compound & space group & system & method & result \\
\hline
aluminium nitride & - & (11-20) surface, film thickness 7.8 Å & DFT (PBE) & average nearest-neighbor distance 1.853 angstrom; extent of the slab's atomic coordinates along the surface normal 6.263 angstrom; min. internuclear distance 1.802 angstrom \\
ZrIr3 & - & slab cut parallel to the (111) plane, roughly 9 Å in thickness, outermost Ir sites occupied by Al & DFT (PBEsol) & workfunction 4.0 eV \\
CaMgTe4 & P21/c, #14 & - & DFT (PBEsol) & average volume per atom 31 A^3/atom \\
Co2PtPdSi4 & Pm & neutral Pt-on-Co antisite (next to 2 Co, 2 Pd and 6 Si), 32-atom cell & DFT (PBEsol) & mean outward relaxation of the nearest neighbours around the defect 0.072 angstrom; maximum host-atom displacement Δr_max 0.145 angstrom \\
ordered Al0.5In0.5P & P-4m2, #115 & - & CHGNet 0.3.0 (machine-learned potential) & VRH shear modulus G 8.25 GPa; Hill-averaged Young's modulus 23.65 GPa; mixing energy relative to InP and AlP in the F-43m structure -25.31 meV atom⁻¹; νH 0.433; isotropic aggregate VP 4.372 km/s; transverse wave speed cT in a polycrystalline solid 1.499 km/s \\
SnSi7C6Ge2 & Pm & Fe substituting for Si (site 6 of 7), 14.3% Fe & r2SCAN+rVV10 & electronic density of states near the Fermi level (within about 0.4 eV) 0.131 states/eV per atom; spin polarization P close to the Fermi level 8.94 % \\
ordered MoSe1.5Te0.5 & P3m1, #156 & antimony-on-molybdenum substitution (next to 3 Se and 3 Te), 1 in every 8 substituted & PET-OMat-S+D3(BJ) (machine-learned potential) & substitution energy E_sub 3.7 eV \\
Sr3As2O8 & R-3m & neutral O vacancy (3-fold site), 52-atom cell & DFT (PBE) & calculated largest Eg near the Fermi energy 3.137 eV; calculated energy gap between occupied and unoccupied states 3.137 eV \\